DFT results

SrAgF$_6$ (P$\bar{1}$) by r2SCAN and HSE06 → electronic contribution to the dielectric constant 3.73, ionic dielectric constant 6.78, refractive index n 1.93, birefringence 0.498, sub-gap reflectivity R 0.101, α$_{el}$ 11.9 Å³ per formula unit
Ga$_2$Si$_2$O$_7$ (P2$_1$/c) by HSE06 → electronic contribution to the dielectric constant 2.94, refractive index n 1.72, birefringence 0.030, sub-gap reflectivity R 0.069, α$_{el}$ 11.3 Å³ per formula unit
Ba2AuAs (Fm-3m) by HSE06 → electronic contribution to the dielectric constant 15.2, refractive index n 3.89, birefringence 0.000, sub-gap reflectivity R 0.350, α$_{el}$ 24.4 Å³ per formula unit
Bi3TaO7 (P-1) by HSE06 → electronic contribution to the dielectric constant 5.39, refractive index n 2.32, birefringence 0.049, sub-gap reflectivity R 0.158, α$_{el}$ 23.3 Å³ per formula unit